First-principles data

According to r2SCAN, W3Ti (Pmm2) (lattice fixed to that of W3Mo) (remark: doubtful) has an electronic density of states near the Fermi level (within about 0.2 eV) of 0.835 states/eV per atom.